{"compound": "amorphous ternary oxide containing gallium and zinc in a mole ratio of 2 to 1", "system": "O atom (bonded to 3 Ga; 2.94 Å from the defect) at an O vacancy with one H 4.1 Å away (charge -1; as H on metal; the missing O was bonded to 2 Ga and 1 Zn; the metals nearest to the vacant site are Zn at 1.3 Å, Ga at 1.4 Å, Ga at 2.5 Å, Ga at 3.3 Å and Ga at 3.7 Å)", "method": "r2SCAN meta-GGA", "remark": "not checked against measurements; a learned potential made the glass; metals trap two of the electrons; includes a lasting rearrangement of the glass; without the cell's charged background, about 0.2 eV higher per unit of positive charge; with the core hole its sign may differ", "O 1s binding energy shift in the initial-state approximation, relative to the O mean in the pristine film [eV]": -0.20, "O 1s binding energy shift in the initial-state approximation, relative to the same atom without the defect [eV]": -0.47}
{"compound": "cubic diamond (C)", "system": "(Be_C–N_C) defect complex, charge -1, atom: Be with 3 C at 1.64 Å and 1 N at 1.65 Å, part of the defect", "method": "r²SCAN ΔSCF", "remark": "such values missed their lab check, which had only other elements; one k-point can split like atoms by about 0.3 eV; functionals differ on Be's initial-state shifts", "initial-state component of the Be 1s XPS chemical shift, referenced to beryllium substituting for carbon in the -2 charge state [eV]": 1.83, "core-hole screening contribution to the Be 1s binding-energy shift with respect to substitutional Be_C with charge -2 [eV]": 0.15}